SrAu2ZnSn in I-4m2 / PET-MAD-S 1.6 (machine-learned potential) / bulk modulus B_0 70 GPa
HfNb2VC4 in I4/mmm / PET-MAD-S 1.6 (machine-learned potential) / bulk modulus B_0 258 GPa